Calculated properties

1. low-cristobalite SiO2(101) carrying 4.9 single (Q³) SiOH groups per 100 Å², reaction O-AlCl(OH)* + H2O → O-Al(OH)2* + HCl (co-reactant's ligand exchange; following O-H* + AlCl3 → O-AlCl2* + HCl and then O-AlCl2* + H2O → O-AlCl(OH)* + HCl; the grafted Al is bonded to one O and one OH of the surface), in-plane supercell area of 1.63 nm²: transition-state theory on rev-vdW-DF2//r2SCAN+rVV10 (remark: r2SCAN+rVV10 missed its lab check on barriers; a higher saddle may lie on the way; the products lie above the transition state) log10 of the rate constant (s⁻¹) for reaction from the adsorbed state at 400 °C 5.5
2. F-43m 3C-SiC with Ti impurities filling 6.25% of the Si sites (N_Ti = 3.0×10²¹ cm⁻³), neutral dopants in a periodic supercell, undoped r2SCAN lattice parameters, without SOC: DFT-r2SCAN (remark: not checked against measurements) centroid of the lowest Ti d-derived conduction-band level above the VBM 3.17 eV, lowest Ti d level in the CB, bottom relative to E_VBM 2.59 eV, lowest CB-resonant Ti d band top above the valence-band top 3.76 eV, filling fraction of the lowest-lying Ti d state in the conduction band 0.0 %, Ti weight of the lowest Ti d level in the conduction band 67 %